Simulation summary

We ran DFT (LDA) on 2H-NbS₂ (+2% uniaxial strain along [11-20]) and found that its lowest q = 0 optical phonon frequency ν_opt (minus sign if imaginary) is 41.61 cm^-1.

When InMn (Pm3̄m, #221) is calculated with DFT (PBEsol) (remark: not the ground state), the electronic DOS in a window of about ±0.4 eV centered on the Fermi energy is 1.135 states/eV per atom, the frequency of the highest optical mode at Γ in the computed cell is 188.2 cm^-1 and the maximum local spin moment is 3.435 Bohr magnetons.

When Zn₂CuMgSe₄ (I4̄2m, #121) is calculated with PET-OMAD-S (machine-learned potential) (remark: without LO-TO splitting), the highest Γ-point phonon frequency is 281 cm^-1.

We ran PBEsol+SOC on In₂Zn₂NiPdTi₂ (P4̄m2, #115) and found that its electronic DOS in a window of about ±0.2 eV centered on the Fermi energy is 0.536 states/eV per atom.

When ZrCu₂MgTe₄ (I4̄2m, #121) is calculated with r2SCAN+rVV10, the effective mass of electrons is 0.47 m0.

We ran hybrid DFT (HSE06) on Co₂TaB₂ (I4/mmm, #139) (-2.25% biaxial strain in the (110) plane) and found that its electronic DOS in a window of about ±0.2 eV centered on the Fermi energy is 0.314 states/eV per atom, its strain energy is 23.12 meV atom⁻¹ and its average in-plane normal stress (+ tensile, − compressive) is -18.24 GPa.

When WAlScO₆ (P3̄1c, #163) is calculated with DFT (LDA) (remark: doubtful: it includes the strain energy of another functional's geometry), the ΔHf is -3.21 eV atom⁻¹.

We ran MACE-MPA-0 (machine-learned potential) on InPbCsCl₆ (P312, #149) (remark: without LO-TO splitting) and found that its highest Γ-point phonon frequency is 252 cm^-1.

We ran hybrid DFT (HSE06) on HfSnSi₂O₇ (C2, #5) and found that its calculated energy band gap is 4.18 eV.

We ran DFT (PBEsol) on GaAgNiLa (R3m, #160) (on the lattice of LaNiCuGa) and found that its lowest q = 0 optical phonon frequency ν_opt (minus sign if imaginary) is 96.89 cm^-1.

When CuVTi₂ (P4₂/mmc, #131) (on the lattice of Ti2VAu) is calculated with hybrid DFT (HSE06) (remark: without LO-TO splitting), the highest Γ-point phonon frequency is 337 cm^-1.

When Ag₂RhBa (R3m, #160) is calculated with DFT (r2SCAN), the electronic DOS in a window of about ±0.2 eV centered on the Fermi energy is 0.430 states/eV per atom, the Fermi-surface average of vF is 6.263 10⁵ m/s, the ħω_p (directional average) is 4.276 eV, the unscreened plasma energy in the basal plane is 4.962 eV, the c-axis Drude plasma frequency is 2.370 eV and the ρ0λ averaged over transport directions is 17.62 10⁻¹⁶ Ω m².

We ran MACE-MPA-0+D3(BJ) (machine-learned potential) on 2-MnP₄ (+2% biaxial strain in the (010) plane, other dimensions held) (remark: without LO-TO splitting) and found that its highest Γ-point phonon frequency is 442 cm^-1.

When TlInCd2F4Cl2 (I4mm) (at 4 GPa) is calculated with DFT (r2SCAN) (remark: doubtful: two programs disagree under PBEsol), the εs is 24.7.

When Ag2Ni3In (R-3m) (on the lattice of Mg2Ni3In) is calculated with DFT (PBEsol), the electronic DOS in a window of about ±0.2 eV centered on the Fermi energy is 0.790 states/eV per atom, the ħω_p (directional average) is 3.736 eV, the unscreened plasma energy in the basal plane is 3.617 eV, the c-axis Drude plasma frequency is 3.962 eV, the ρ0λ averaged over transport directions is 11.85 10⁻¹⁶ Ω m² and the resistivity–mean free path product in the basal plane is 11.85 10⁻¹⁶ Ω m².

When MoAs₂ (C2/m, #12) (at 20 GPa) is calculated with DFT (PBEsol) (remark: without LO-TO splitting), the highest Γ-point phonon frequency is 370 cm^-1.